Q: What does r2SCAN+rVV10 give for the orthorhombic Ba5Sb4(100)/orthorhombic Te2SO7(010) interface, fit 2?
A: The work of separation is 0.857 J/m², the shortest distance across is 2.65 Å and the interface dipole is -1.44 eV.

Task: estimate the r2SCAN+rVV10 result for the tetragonal Ba3In2O6(001)/trigonal BaMg2P2(10-11) interface.
Answer: work of separation 1.23 J/m², shortest distance across 1.95 Å and interface dipole -0.532 eV

Task: estimate the r2SCAN+rVV10 result for Fm-3m BaS(100) on I-42d CuGaS2(110).
Answer: work of separation 0.528 J/m², shortest distance across 2.28 Å and interface dipole -2.17 eV

Task: estimate the r2SCAN+rVV10 result for Ce(111)/Sr-terminated orthorhombic perovskite-type SrZrO3(010) (remark: this method failed a lab check: a work of adhesion's change between two substrates).
Answer: work of separation 1.21 J/m², work of adhesion (at most twice the metal's surface energy) 1.21 J/m² and contact angle 99.2 degrees

Q: What does r2SCAN+rVV10 give for Immm CsS(010) on P63/mmc WSe2(0001), fit 2?
A: The work of separation is 0.267 J/m², the shortest distance across is 3.08 Å and the interface dipole is -0.388 eV.

Q: What does r2SCAN+rVV10 give for the kagome CoSn(0001)/hexagonal WSe2(0001) interface (remark: this method failed a lab check: work of separation)?
A: The work of separation is 0.506 J/m².

Q: What does r2SCAN+rVV10 give for Fd-3m Mg2GeO4(110) on Pnma LaScO3(100), fit 2?
A: The work of separation is 2.97 J/m², the shortest distance across is 1.79 Å and the interface dipole is 0.584 eV.

Q: What does r2SCAN+rVV10 give for the monoclinic Zn3Mo2O9(001)/cubic SrCl2(110) interface?
A: The work of separation is 0.546 J/m², the shortest distance across is 2.26 Å and the interface dipole is 1.82 eV.

Task: estimate the r2SCAN+rVV10 result for the cubic InP(110)/post-perovskite CaPtO3(110) interface.
Answer: work of separation 2.21 J/m², shortest distance across 1.63 Å and interface dipole -1.40 eV

Task: estimate the r2SCAN+rVV10 result for Pnma Ca3SiO(100) on Fm-3m CaF2(110).
Answer: work of separation 1.14 J/m², shortest distance across 2.21 Å and interface dipole 0.831 eV

Q: What does r2SCAN+rVV10 give for the CsCl-type NdCd(100)/tetragonal Ba2CaWO6(110) interface (remark: this method failed a lab check: work of separation)?
A: The work of separation is 2.00 J/m².

Q: What does r2SCAN+rVV10 give for the cubic Cs2PbCl6(111)/rhombohedral Sb2Te2Se(0001) interface?
A: The work of separation is 0.224 J/m², the shortest distance across is 3.74 Å and the interface dipole is 0.633 eV.